Crystal  Space group  Case  Functional  Remark  Result
Hf2TiN  Cmmm, No. 65  -  HISS  -  calculated energy gap 0.0 eV
CoNi3S4  P-43m, No. 215  -  DFT-PBEsol  -  calculated energy gap 0.0 eV
AsTe  Fm-3m  -  WC  -  average DOS within approximately ±0.4 eV of the Fermi level 0.520 states/eV per atom
ordered MnPd2Si0.5Ge0.5  Amm2, No. 38  1 + 1 superlattice  DFT-r2SCAN  -  magnetic moment per atom 1.1 μB per atom
La2PdPtGa2N2  P-4m2, No. 115  1 + 1 superlattice  SCAN  -  average DOS within approximately ±0.4 eV of the Fermi level 0.301 states/eV per atom
Pt2Cu3Au3  P2/c  2 + 2 superlattice  PET-OMAD-S (machine-learned potential)  -  bulk modulus B 183 GPa
Ti2MoCu  P4/mmm  -  DFT-PBEsol  -  mean atomic volume 15 Å3/atom
Ta3Ti3Ge2  R-3, No. 148  2 + 2 superlattice  DFT-r2SCAN  -  formation enthalpy -0.3 eV atom⁻¹
CoFeAl4  P4/mmm, No. 123  -  PET-OMat-S (machine-learned potential)  -  elastic stiffness c44 138.7 GPa; highest Gamma-point phonon wavenumber of the calculated cell 440.8 cm^-1; Hill-averaged Poisson ratio 0.283
Sr2La2LiCuS2Te4  Amm2  1 + 1 superlattice  DFT-HSE06  -  calculated energy gap 1.5 eV
ordered MnCoSi0.5Ge0.5  P-3m1, No. 164  2 + 2 superlattice  DFT (LDA)  -  mean atomic volume 11 Å3/atom
LiNbFeSn  F-43m, No. 216  -  DFT-PBEsol  -  me* 0.41 mₑ
SmAgPb  P63mc, No. 186  -  PBEsol+SOC  -  average DOS within approximately ±0.4 eV of the Fermi level 2.685 states/eV per atom; maximum site-projected spin moment 5.407 μ_B; largest single-atom μ_orb (magnitude) 2.057 μ_B
TiTcPdAl  F-43m, No. 216  -  mBEEF  doubtful: it includes the strain energy of another functional's geometry  formation enthalpy -0.8 eV atom⁻¹
AgInSeTe  R3m, No. 160  -  DFT-PBEsol  -  calculated energy gap 0.0 eV
Ni5CuSb2  R-3m, No. 166  -  DFT-PBEsol  -  average DOS within approximately ±0.4 eV of the Fermi level 0.604 states/eV per atom